compound; symmetry; case; method; remark; result
unsupported (-111) nanosheet comprising 3 cationic layers of m-HfO₂ (P21/c); -; uncovered surfaces; one-shot HSE06 on r2SCAN+rVV10 orbitals and geometries; not checked against measurements; "specific surface energy (mean of both faces) 1.13 J/m^2; ΔE_tot w.r.t. the bulk P21/c phase 513.2 meV per cation"
reaction Mo((CH3)3CN)N* → Mo((CH3)3CN)* + N* on Mo/N-terminated β-Mo2N(001); -; -; harmonic transition-state theory on RPBE//rev-vdW-DF2; the program warned about an electronic state; "decadic logarithm of the forward rate coefficient in s⁻¹ at 200 °C 0.8; decadic logarithm of the forward rate coefficient in s⁻¹ at 300 °C 3.0; decadic logarithm of the forward rate coefficient in s⁻¹ at 400 °C 4.5; log₁₀(k_−1/s⁻¹), reverse step, per site with θ = 1 for each reacting adsorbate, T = 300 °C 6.7"
OH-terminated α-cristobalite SiO₂(101) with 4.9 single Si-OH groups per nm²; -; band of the symmetric C-H stretch of CH3 bonded to C (6 modes per cell) at the reacting site after the step O-H* + Mo(NtBu)2(NMe2)2 → O-Mo(NtBu)2(NMe2)* + HNMe2, in-plane cell area of 1.6 nm²; DFT (PBEsol); "not checked against measurements; the product may have lower forms"; IR intensity per cell with the field normal to the surface 25 km/mol
Hf₀.₅Zr₀.₅O₂:Ca (Pca2₁, 3.12% cation-site substitution, 1.56% of O sites vacant for charge balance); -; (001) layer strained biaxially by -2%, random alloy modelled by a single Zr₁₆Hf₁₅CaO₆₃ SQS, no domain walls, long axis as 1 and polarization direction as 3, fluorite taken as the nonpolar reference; DFT (LDA); not checked against measurements; "elastic stiffness C44 88 GPa; elastic stiffness C55 95 GPa; elastic stiffness C66 136 GPa"
diamond cubic Si; Fd-3m; Se on Si's site next to interstitial H, net spin 0 μB at charge +1 and 1 μB at charge 0; HISS; "depends on the cell's size; such values missed their lab check"; "energy released on relaxing charge state +1 from the equilibrium geometry of charge state 0 to its own 0.03 eV; S (q = +1, from the q = 0 geometry) 1.2; ħΩ (charge +1, +1/0 configuration coordinate) 26 meV; energy released on relaxing charge state 0 from the equilibrium geometry of charge state +1 to its own 0.03 eV; S (q = 0, from the q = +1 geometry) 1.1; ħΩ (charge 0, +1/0 configuration coordinate) 24 meV"
GaN (gallium nitride); -; V_Ga–Hᵢ center, charge -2, atom: N with 1 H at 1.04 Å and 3 Ga at 1.94 to 1.95 Å, 1.0 Å from the defect; PBEsol ΔSCF on r2SCAN geometries; such values missed their lab check; N 1s core-electron binding energy shift (ΔCEBE) relative to the pristine lattice -0.17 eV
gaseous GaMe2(dmae)⁺; -; doublet, cation of: (2-dimethylaminoethoxo)dimethylgallium; ωB97X-D3(BJ); -; "shortest Ga–C bond length (central atom to ligand) 1.938 angstrom; maximum Ga–C distance (central atom to ligand) 2.310 angstrom; Ga–O interatomic distance 1.787 angstrom; Ga–N interatomic distance 2.040 angstrom; θ_C-Ga-C 101 deg; minimum C-Ga-N angle 105 deg"
gas-phase reaction InF3(py) → InF3 + pyridine; -; py: pyridine; r2SCAN-D4//PBE0-D3(BJ); this method missed its lab check; BDE at 298 K 152.7 kJ/mol
gas-phase reaction MoF5(NEt2) → MoF5 + NEt2; -; -; a collision-limit estimate on PBE0-D3(BJ); not checked against measurements; "upper bound on log10(k∞/s⁻¹) at 200 °C -0.7; upper bound on log10(k∞/s⁻¹) at 300 °C 3.0; upper bound on log10(k∞/s⁻¹) at 400 °C 5.5"
adsorbate-free Ru(0001); -; "Cl atom (bonded to Mo, and to 2 Ru of the surface; one of 2 alike) of intact adsorbed MoO2Cl2, adsorbate coverage of 0.99 per nm²"; PBEsol ΔSCF on r2SCAN+rVV10 geometries; "not checked against measurements; partly dissociated, with a bond stretched by over 18%; at best metastable, as a reacted form is lower"; Cl 2p3/2 binding energy shift relative to Cl bonded to Mo in gas-phase MoO₂Cl₂ (work function of the adsorbate-free surface added) -2.56 eV
CH₃CH₂OH_ads + N(CH₃)₂_ads → HN(CH₃)₂_ads + CH₃CH₂O_ads over Mo(110); -; -; harmonic transition-state theory on rev-vdW-DF2; this method missed its lab check on barriers; "log10 of the forward rate constant in s⁻¹ at 200 °C, per site at unit coverages 7.9; log10 of the forward rate constant in s⁻¹ at 300 °C, per site at unit coverages 8.7; log10 of the forward rate constant in s⁻¹ at 400 °C, per site at unit coverages 9.3; log₁₀(k_−1/s⁻¹), reverse step, per site with θ = 1 for each reacting adsorbate, T = 300 °C 1.8"
non-crystalline In–Ga–Zn oxide with [In]:[Ga]:[Zn] = 1:1:2; -; "O atom (neighbours Ga at 1.87 Å (which has 4 O), Zn at 1.96 Å (4 O), Zn at 1.99 Å (4 O), Zn at 2.12 Å (4 O); 3.94 Å from the defect) at an O vacancy (charge +2; the missing O was bonded to 2 In and 2 Zn; nearest metals In at 2.0 Å, Zn at 2.4 Å, In at 2.5 Å, Zn at 3.2 Å and Zn at 3.3 Å), broadening width 1 eV, energies corrected to reproduce the experimental peak in ZnO"; r2SCAN with half a core hole; "not checked against measurements; a learned potential made the glass; includes a lasting rearrangement of the glass"; oxygen K-shell absorption cross-section σ at the spectrum's only peak 1.34 Mb